Calculated properties

Pb_Ta (7-fold site) in B4 Ta3 (space group Immm) (1/15 substitution) was studied in WC, where its average DOS within approximately ±0.4 eV of the Fermi level equals 0.283 states/eV per atom.
Cl3 K1 Mn1 (space group P2₁/m) was studied in HSE06 (remark: not the ground state), where its min. internuclear distance equals 2.338 Å.
F1 S2 Sn1 Sr1 (100) (space group P4/nmm) (7.8 Å thick) was studied in r2SCAN, where its calculated bandgap energy equals 1.16 eV.
Ag1 Mn1 O2 (100) (space group C2/m) (10.7 Å thick) was studied in LDA (remark: not the ground state; doubtful: it includes the strain energy of another functional's geometry), where its E_surf equals 0.49 J/m2.
Within r²SCAN+SOC, As1 Bi3 Sc8 Te4 (space group R3̄m) is found to have an average DOS within approximately ±0.4 eV of the Fermi level of 0.534 states/eV per atom.
Within PBEsol, the (010) surface of Ba3Ag4Sn2 (space group C2/m) (4.8 Å film) is found to have an average DOS within approximately ±0.2 eV of the Fermi level of 0.625 states/eV per atom.
Si7C (space group Pm) was studied in OFR2, where its average DOS within approximately ±0.4 eV of the Fermi level equals 0.087 states/eV per atom.
Br3 K1 Sn1 (space group Cmcm) was studied in LDA, where its m_h* (harmonic average over directions) equals 0.558 m₀.
Within PBEsol, Ba2CoB2O6 (space group C2/m) (remark: not the ground state) is found to have an enthalpy of formation of -2.39 eV/atom.
Within HSE06, Al2 Ni1 Rh1 (space group P4/mmm) is found to have an enthalpy of formation of -0.99 eV/atom.
As6 Os1 Ru8 (space group R3̄) was studied in SevenNet-0 (machine-learned potential), where its transverse acoustic velocity v_T in polycrystalline form equals 1.456 km/s and its Debye temperature from elastic wave velocities equals 196.7 K.
CaMnP2O7 (space group P-1) was studied in LDA, where its calculated largest energy gap near the Fermi level equals 2.514 eV and its calculated gap between the highest occupied and lowest unoccupied levels equals 2.514 eV.
Within r²SCAN+rVV10, a two-dimensional (2D) nanosheet of As2 S1 Te2 (space group R3̄m) (1 ML) is found to have an electron band mass of 0.10 m₀.
A two-dimensional (2D) nanosheet of Cl2 Ni1 (space group P6₃mc) (2-layer-thick film) was studied in LDA, where its EA equals 5.56 eV.
Al2 S2 Se1 (space group C2/m) was studied in SevenNet-l3i5+D3(BJ) (machine-learned potential), where its V/N equals 20.0 Å^3/atom.
Within HSE06, Al_S (q = 0) (2-fold site) in Al2 S3 (space group I4₁md) (40-atom supercell) is found to have a calculated largest energy gap near the Fermi level of 1.689 eV, a calculated gap between the highest occupied and lowest unoccupied levels of 1.689 eV, a total spin magnetic moment of the cell of 1 μ_B and a highest spin moment of any atom of 0.276 μ_B. When undoped Al2 S3 (wurtzite) is measured, the band gap is 4.1 eV (298 K).